Compound & Method & Remark & Refractive index at 633 nm \\
\hline
amorphous B54N36Si10 at 2.648 g/cm³ & r2SCAN with HSE06's shift & a learned potential made the glass; this method failed a lab check: refractive index & 2.751 \\
amorphous Zn75Ga20W5 oxide & r2SCAN with HSE06's shift & a learned potential made the glass & 2.004 \\